Q: What does HSE06 on r2SCAN geometries give for an O atom (bonded to 2 In and 2 Zn; 3.62 Å from the defect) at an O vacancy (charge +2; the missing O was bonded to 1 In, 1 Ga and 1 Zn; nearest metals In at 2.3 Å, Zn at 2.4 Å, Ga at 2.8 Å, In at 3.1 Å and Ga at 3.4 Å) in low-density amorphous structure of InGaZnO$_{4}$ at 5.24 grams per cubic centimetre (remark: such values missed their lab check; a learned potential made the glass)?
A: The nuclear quadrupole coupling constant C_Q of ¹⁷O is 4.27 MHz.